clean copper (111) surface, tetrakis(dimethylamido)hafnium adsorbed on a full inhibitor layer of thiophene (bound by thiophene → C4H3S* + ½ H2; 4.7 per nm²), less one molecule per cell,, 1.48 nm² cell, gas at 10 Pa
functional: transition-state theory on optB88-vdW//r²SCAN+rVV10
remark: not checked against measurements; with estimated vibrations
log10 θ_mol,eq (fractional, non-reactive) at 250 °C: -6.3

a-SiO2 with a surface OH coverage of 4.1 per nm², bis(ethylcyclopentadienyl)ruthenium adsorbed on a full inhibitor layer of pivalic acid (bound by tBuCOOH + OH* → C5H9O2* + H2O; 2.8 per nm²), 1.45 nm² cell, gas at 10 Pa
functional: transition-state theory on HSE06-D3(BJ)//r²SCAN+rVV10
remark: not checked against measurements; one patch of a glass that a learned potential made; the slab has a lower form; with estimated vibrations
log10 θ_mol,eq (fractional, non-reactive) at 250 °C: -8.9

bare TiN(100) slab, bis(ethylcyclopentadienyl)ruthenium adsorbed on a full inhibitor layer of acetylacetone (enol) (bound by Hacac → C5H7O2* + ½ H2; 3.4 per nm²), less one molecule per cell,, 1.78 nm² cell, gas at 10 Pa
functional: transition-state theory on optB88-vdW//r²SCAN+rVV10
remark: not checked against measurements; its electronic state is in doubt; with estimated vibrations
log10 θ_mol,eq (fractional, non-reactive) at 250 °C: -7.6

bare W(110), trichloro(cyclopentadienyl)hafnium adsorbed on a full inhibitor layer of bis(dimethylamino)dimethylsilane (bound by SiMe2(NMe2)2 → SiC4H12N* + C2H6N*; 1.3 per nm²), less one molecule per cell,, 1.48 nm² cell, gas at 10 Pa
functional: transition-state theory on r²SCAN+rVV10
remark: not checked against measurements; the inhibitors move aside, over an unknown barrier; with estimated vibrations
log10 θ_mol,eq (fractional, non-reactive) at 250 °C: 0.0

a-Al2O3 with a surface OH coverage of 7.2 per nm², ethanethiol adsorbed, 1.11 nm² cell, gas at 10 Pa
functional: transition-state theory on HSE06-D3(BJ)//r²SCAN+rVV10
remark: not checked against measurements; one patch of a glass that a learned potential made; the slab has a lower form
log10 θ_mol,eq (fractional, non-reactive) at 250 °C: -5.2

clean ruthenium (0001) surface, tetrakis(dimethylamido)hafnium adsorbed on a full inhibitor layer of hexanethiol (bound by HexSH → C6H13S* + ½ H2; 5.7 per nm²), less one molecule per cell,, 1.57 nm² cell, gas at 10 Pa
functional: transition-state theory on optB88-vdW//r²SCAN+rVV10
remark: not checked against measurements; with estimated vibrations
log10 θ_mol,eq (fractional, non-reactive) at 250 °C: -6.8

model Ru native oxide: disordered RuO2 overlayer on Ru(0001), 3.8 OH per nm², tricarbonyl(trimethylenemethane)ruthenium adsorbed on a full inhibitor layer of acetic acid (bound by AcOH + OH* → C2H3O2* + H2O; 3.8 per nm²), less one molecule per cell,, 1.57 nm² cell, gas at 10 Pa
functional: transition-state theory on rev-vdW-DF2//r²SCAN+rVV10
remark: not checked against measurements; its electronic state is in doubt; one patch of a glass that a learned potential made; the reference layer relaxed to a lower form; with estimated vibrations
log10 θ_mol,eq (fractional, non-reactive) at 250 °C: -8.6

a-Si3N4 slab terminated by NH2 (4.3 nm⁻²) and NH (4.3 nm⁻²), trichloro(cyclopentadienyl)hafnium adsorbed on a full inhibitor layer of acetylacetone (enol) (bound by Hacac + NH2* → C5H7O2* + NH3; 3.4 per nm²), 1.16 nm² cell, gas at 10 Pa
functional: transition-state theory on HSE06-D3(BJ)//r²SCAN+rVV10
remark: not checked against measurements; one patch of a glass that a learned potential made; the slab has a lower form; with estimated vibrations
log10 θ_mol,eq (fractional, non-reactive) at 250 °C: -5.6

a-HfO2 with a surface OH coverage of 6.7 per nm², dimethylbis(methylcyclopentadienyl)hafnium adsorbed on a full inhibitor layer of aniline (bound by aniline + OH* → C6H6N* + H2O; 4.2 per nm²), less one molecule per cell,, 1.19 nm² cell, gas at 10 Pa
functional: transition-state theory on r²SCAN+rVV10
remark: not checked against measurements; one patch of a glass that a learned potential made; with estimated vibrations
log10 θ_mol,eq (fractional, non-reactive) at 250 °C: -7.3